## (100)-oriented Na2Fe2OSe2 surface in No. 139, 4.0 Å film
r2SCAN results
net magnetic moment: 1.14 μB per atom